r2SCAN meta-GGA predicts that a neutral Pd monovacancy (VPd) (14-fold site) in Ga4Pd8Y [C2/m] (supercell of 26 atoms) has a mean outward relaxation of the nearest neighbours around the defect of -0.003 Å and a greatest distance moved by any host atom of 0.080 Å.
r2SCAN meta-GGA gives a neutral Cu monovacancy (VCu) in AlCuCaBa [R3m] (supercell of 28 atoms) a mean outward relaxation of the nearest neighbours around the defect of 0.172 Å and a greatest distance moved by any host atom of 0.177 Å.
r2SCAN meta-GGA predicts that neutral antisite Zn on the Zr sublattice (ZnZr) in Zn4MoZr [F-43m] (supercell of 24 atoms) has a mean outward relaxation of the nearest neighbours around the defect of -0.015 Å and a greatest distance moved by any host atom of 0.027 Å.
r2SCAN meta-GGA predicts that neutral antisite Cd on the Hg sublattice (CdHg) (site 1 of 2) in ordered Cd0.4Hg0.4Zn0.2S [Cm] (supercell of 50 atoms) has a mean outward relaxation of the nearest neighbours around the defect of -0.021 Å and a greatest distance moved by any host atom of 0.026 Å.